Simulation summary

formula  space group  theory  magnitude of the Ga quadrupole coupling constant [MHz]  highest Ga NQR frequency [MHz]
La₂Ni₄GaP₃  P4̄m2, #115  DFT-r2SCAN  41.0  20.5